Computed values

DFT (r2SCAN) gives P diffusion along the (11-23)[1-100] symmetric tilt grain boundary in hcp Ru (remark: this method missed its lab check) a diffusion barrier of the P_RuV_Ru pair along [1-100] of 1.54 eV, a diffusion barrier of the P_RuV_Ru pair along [11-2-2] of 1.77 eV, an Em of the P interstitial/interstitialcy along [1-100] of 0.85 eV and an Em of the P interstitial/interstitialcy along [11-2-2] of 1.84 eV.